Simulation summary

compound	symmetry	case	theory	cell length a [Å]	c lattice constant [Å]	crystallographic density Dx [g/cm3]	average nearest-neighbor distance [Å]	d_min(Se–first shell) [Å]	distance from Se to its farthest first-shell neighbor [Å]
Hf2ZrSeTe5	P3m1	at 4 GPa	r2SCAN+D3(BJ)	3.832	18.97	8.020	2.805	2.652	2.652